{"compound": "gaseous GeF", "system": "name: fluorogermylidyne radical", "method": "ωB97X-D3(BJ)", "Ge-F distance [Å]": 1.759}